Task: estimate the PBEsol result for YAgTe2 in P212121.
Answer: average volume per atom 28.3 Å³ per atom

Q: What does MS-B86bl give for Cs2NaAsBr2Cl4 in I4/mmm?
A: The average volume per atom is 34.0 Å³ per atom.